WTi (space group Cmmm, no. 65) by r²SCAN-L (remark: doubtful: it includes the strain energy of another functional's geometry) -> E − E(Fd-3m ordering) 20.86 meV atom⁻¹
WNb (space group Cmmm, no. 65) by MS2 (remark: doubtful) -> E − E(Fd-3m ordering) 15.03 meV atom⁻¹